Q: What does DFT-PBEsol give for Mg2HgZnTe4 (No. 160)?
A: The bulk modulus K is 40 GPa.